Computed values

H4SnNCl3 (space group R3) by r2SCAN+rVV10 → average volume per atom 19.4 Å³ per atom
HfTi5C3 (space group P31m) by HSE06 (remark: without LO-TO splitting) → ω_max(Γ) 687 cm⁻¹
ZrHf2S2Se4 (space group C2) by HSE06 (remark: doubtful) → electron effective mass m* 0.55 m_e
Ga2TeS (space group P-3m1), +2.25% shear strain between [1-100] and [0001] by rVV10 → calculated smallest valence-to-conduction band gap at the same k-point 0.327 eV
MgSc2SiO6 (space group R-3) by PBEsol → average volume per atom 9.8 Å³ per atom
SnBi4S7 (space group P-3m1), -1.2% uniaxial strain along [11-20] by HSE06 → calculated E_gap 1.10 eV
CoCu2In (space group P4/mmm) by MACE-MPA-0 (machine-learned potential) (remark: without LO-TO splitting) → ω_max(Γ) 209 cm⁻¹
Na4BrF3 (space group Pm-3m) by r²SCAN → average volume per atom 16.8 Å³ per atom
ScTaO4 (space group Cmmm) by revTPSS (remark: doubtful) → electron effective mass m* 0.88 m_e
CaMgZnAl (space group F-43m), at p = 1.5 GPa by LDA → minimum optical phonon frequency ω_min at the Γ point (imaginary modes negative) 124.7 cm⁻¹
Ca2HgNSb (space group P4/mmm) by PBEsol → minimum optical phonon frequency ω_min at the Γ point (imaginary modes negative) 37.87 cm⁻¹
BaAl2B2O7 (space group R32) by r²SCAN → mass density 3.281 g/cm³, avg. NN distance rNN 1.609 Å, a-axis lattice constant 5.090 Å, average distance from the Al site to its 3 nearest neighbors 1.687 Å; vs expt.: a = 5.001, c = 24.387 Å (single crystal)